1. amorphous InGaZnO4 with a low mass density of 4.75 g cm⁻³, O atom (bonded to 2 In and 2 Zn; 2.88 Å from the defect) at an O vacancy holding one H (charge -1; as H on metal; the missing O was bonded to 1 In and 3 Zn; nearest metals Zn at 1.7 Å, In at 2.0 Å, Zn at 2.3 Å, Zn at 3.1 Å and Zn at 3.2 Å): HSE06 on r2SCAN geometries (remark: such values missed their lab check; a learned potential made the glass; it may ionize in a larger cell; metals trap two of the electrons, and in HSE06 such forms are almost never as stable as charge +1) quadrupole coupling C_Q of ¹⁷O 3.22 MHz